Computed values

Task: estimate the r²SCAN result for Mg5Se2Te3 [I-4m2] (-1.6% [001] uniaxial strain).
Answer: lowest ω_opt(Γ) (< 0 if imaginary) 43.00 1/cm, average electronic part of the relative permittivity 4.747, static refractive index n(0) averaged over directions 2.179 and linear birefringence (e-ray index minus o-ray index) -0.002

Q: What does GGA-PBEsol give for CaNb2Pt2 [I4/mmm]?
A: The lowest ω_opt(Γ) (< 0 if imaginary) is 78.29 1/cm.

Task: estimate the PET-MAD-S 1.6 (machine-learned potential) result for InAlS3 [Cc].
Answer: lowest ω_opt(Γ) (< 0 if imaginary) 58.40 1/cm

Q: What does PET-OMAD-S+D3(BJ) (machine-learned potential) give for SrO4Br2 [Ccce] (using the SrO4Cl2 cell parameters)?
A: The lowest ω_opt(Γ) (< 0 if imaginary) is 57.43 1/cm.

Task: estimate the r²SCAN result for Cd3Zn2Se2Te3 [Imm2] (+1% biaxial strain in the (010) plane).
Answer: lowest ω_opt(Γ) (< 0 if imaginary) 29.34 1/cm

Task: estimate the GGA-PBEsol result for SnC [P42/mnm].
Answer: lowest ω_opt(Γ) (< 0 if imaginary) 45.46 1/cm, average lattice thermal conductivity at 300 K 118.0 W/(m·K), κ_L perpendicular to c at 300 K 104.8 W/(m·K), κ_ph ∥ c at 300 K 144.4 W/(m·K) and mean κ_lat of the monoisotopic crystal at T = 300 K 151.9 W/(m·K)

Q: What does LDA give for Cd3ZnO4 [P-43m] ((110)-plane biaxial strain: +1%)?
A: The lowest ω_opt(Γ) (< 0 if imaginary) is 73.73 1/cm.

Task: estimate the PET-OMAD-S (machine-learned potential) result for AlCdPt2In2 [P-4m2] (using the MgCdPt2In2 cell parameters).
Answer: lowest ω_opt(Γ) (< 0 if imaginary) 68.86 1/cm

Q: What does r²SCAN give for Mo2B3 [Imm2]?
A: The lowest ω_opt(Γ) (< 0 if imaginary) is 186.1 1/cm.

Task: estimate the rev-vdW-DF2 result for CdGeN2 [I-4m2].
Answer: lowest ω_opt(Γ) (< 0 if imaginary) -62.25 1/cm

Q: What does GGA-PBEsol give for BaPdGe3 [I4mm] (-1% [110] uniaxial strain)?
A: The lowest ω_opt(Γ) (< 0 if imaginary) is 98.68 1/cm.

Q: What does MACE-MPA-0 (machine-learned potential) give for Fe2InB2 [Cmmm] (on the lattice of Fe2AlB2)?
A: The lowest ω_opt(Γ) (< 0 if imaginary) is 173.9 1/cm.

Task: estimate the r²SCAN result for AgInS2 [Pmn2_1].
Answer: lowest ω_opt(Γ) (< 0 if imaginary) 10.85 1/cm

Task: estimate the SevenNet-l3i5 (machine-learned potential) result for LuTaO4 [Cmc2_1].
Answer: lowest ω_opt(Γ) (< 0 if imaginary) 64.56 1/cm

Task: estimate the PET-OMat-S (machine-learned potential) result for CsKCd2P2 [P-3m1].
Answer: lowest ω_opt(Γ) (< 0 if imaginary) 40.96 1/cm, average lattice thermal conductivity at 300 K 0.859 W/(m·K), κ_L perpendicular to c at 300 K 1.100 W/(m·K), κ_ph ∥ c at 300 K 0.377 W/(m·K) and mean κ_lat of the monoisotopic crystal at T = 300 K 0.863 W/(m·K)

Task: estimate the GGA-PBEsol result for ScZrZn [P4/nmm].
Answer: lowest ω_opt(Γ) (< 0 if imaginary) 95.43 1/cm, phonon-limited basal-plane resistivity at 300 K 43.43 μΩ·cm, ρ_c (phonon-limited, 300 K) 99.32 μΩ·cm, electron-phonon interaction constant lambda 0.453 and electron mean free path at 300 K 3.459 nm

Q: What does r2SCAN+D3(BJ)-ATM give for NaBiSn2O6 [Imm2]?
A: The lowest ω_opt(Γ) (< 0 if imaginary) is 14.16 1/cm, the average electronic part of the relative permittivity is 4.690 and the static refractive index n(0) averaged over directions is 2.166.

Q: What does PET-OMat-S (machine-learned potential) give for Mg3SnTe4 [P4/mmm]?
A: The lowest ω_opt(Γ) (< 0 if imaginary) is 36.26 1/cm.

Q: What does GGA-PBEsol give for La2Rh3Ge [R-3m]?
A: The lowest ω_opt(Γ) (< 0 if imaginary) is 78.72 1/cm.

Q: What does r²SCAN give for Sn5MgS4Te2 [P3m1] (using the Cd5MgS4Te2 cell parameters)?
A: The lowest ω_opt(Γ) (< 0 if imaginary) is -29.87 1/cm.

Q: What does GGA-PBEsol give for GaAl2N3 [P6_3mc] (P = 12 GPa)?
A: The lowest ω_opt(Γ) (< 0 if imaginary) is 86.64 1/cm, the average lattice thermal conductivity at 300 K is 176.9 W/(m·K), the κ_L perpendicular to c at 300 K is 214.5 W/(m·K), the κ_ph ∥ c at 300 K is 101.7 W/(m·K) and the mean κ_lat of the monoisotopic crystal at T = 300 K is 187.2 W/(m·K).

Task: estimate the optPBE-vdW result for Ga4Te3Se [P3m1].
Answer: lowest ω_opt(Γ) (< 0 if imaginary) 13.19 1/cm

Task: estimate the r2SCAN+D3(BJ) result for MgSnO3 [P2_1/m] (using the MgGeO3 cell parameters).
Answer: lowest ω_opt(Γ) (< 0 if imaginary) -40.22 1/cm

Q: What does HISS give for CaMgAu2Sn [I-4m2] (on the lattice of SrMgAu2Sn)?
A: The lowest ω_opt(Γ) (< 0 if imaginary) is 47.61 1/cm.